{"compound": "AuSe5Y6", "space_group": "C2/m, #12", "method": "vdW-DF-C09", "theoretical energy gap [eV]": 0.00}
{"compound": "CaCu6Si2", "space_group": "P4/mmm, #123", "system": "neutral Cu antisite on the Si site (Cu_Si), 36-atom cell", "method": "PBEsol", "DOS within ~0.4 eV of E_F [states/eV per atom]": 0.349}
{"compound": "MoN2Nb", "space_group": "P-31m, #162", "method": "v2-sregTM", "theoretical energy gap [eV]": 0.00}
{"compound": "Ag3Al7", "system": "film, in (110) orientation,, about 12 Å thick ({551} on the underlying cubic axes), with In for the outermost Al", "method": "HSE06", "DOS within ~0.2 eV of E_F [states/eV per atom]": 0.323}